Ni1 Pt1 Ta1 Ti1 (P4mm)
functional: r2SCAN
principal EFG component Vzz at the Pt site: -24.9 ×10²¹ V/m²
quadrupole asymmetry parameter for platinum: 0.00

Ag2 Ba1 Hg2 O4 (P4/nbm)
functional: r2SCAN
principal EFG component Vzz at the Hg site: -63.5 ×10²¹ V/m²
quadrupole asymmetry parameter for mercury: 0.17
Hg quadrupolar coupling constant CQ (absolute value): 594 MHz
highest NQR transition frequency for Hg: 299 MHz

Au1 Ge2 La1 Ni1 (P4/nmm)
functional: r2SCAN
principal EFG component Vzz at the Au site: -10.5 ×10²¹ V/m²
quadrupole asymmetry parameter for gold: 0.00
Au quadrupolar coupling constant CQ (absolute value): 139 MHz
highest NQR transition frequency for Au: 69.6 MHz

B1 Ba1 Ir2 Zn2 (P4/mmm)
functional: r2SCAN
principal EFG component Vzz at the Ir site: -23.6 ×10²¹ V/m²
quadrupole asymmetry parameter for iridium: 0.54

Ga1 Hg1 Li4 Mg2 (P-4m2)
functional: r2SCAN
principal EFG component Vzz at the Hg site: -4.72 ×10²¹ V/m²
quadrupole asymmetry parameter for mercury: 0.00

Cr1 Pt1 Zr2 (P4/mmm)
functional: r2SCAN
principal EFG component Vzz at the Pt site: -23.1 ×10²¹ V/m²
quadrupole asymmetry parameter for platinum: 0.00

Au1 Sr2 (Pnnm)
functional: r2SCAN
principal EFG component Vzz at the Au site: -3.58 ×10²¹ V/m²
quadrupole asymmetry parameter for gold: 0.06

Ca1 Pt2 Zr2 (I4/mmm)
functional: r2SCAN
principal EFG component Vzz at the Pt site: -23.0 ×10²¹ V/m²
quadrupole asymmetry parameter for platinum: 0.00

AgNi2AuO4 (P-6m2)
functional: r²SCAN+U
principal EFG component Vzz at the Ni site: 0.15 ×10²¹ V/m²
Ni quadrupolar coupling constant CQ (absolute value): 0.606 MHz
highest NQR transition frequency for Ni: 0.303 MHz

Ag1 Au1 Zr1 (P-6m2)
functional: r2SCAN
principal EFG component Vzz at the Au site: 17.2 ×10²¹ V/m²
quadrupole asymmetry parameter for gold: 0.00
Au quadrupolar coupling constant CQ (absolute value): 228 MHz
highest NQR transition frequency for Au: 114 MHz

Pt2 Sc1 Zn4 (P4_2/mnm)
functional: r2SCAN
principal EFG component Vzz at the Pt site: 31.3 ×10²¹ V/m²
quadrupole asymmetry parameter for platinum: 0.09

Hf2Pt2CuZn (Ibam)
functional: r2SCAN
principal EFG component Vzz at the Hf site: 10.7 ×10²¹ V/m²
quadrupole asymmetry parameter for hafnium: 0.01
Hf quadrupolar coupling constant CQ (absolute value): 874 MHz
highest NQR transition frequency for Hf: 187 MHz
principal EFG component Vzz at the Pt site: -18.4 ×10²¹ V/m²
quadrupole asymmetry parameter for platinum: 0.11